Calculated properties

SCAN run on GaAlAs2 (P2/m, no. 10) finished: calculated lowest direct bandgap = 0.418 eV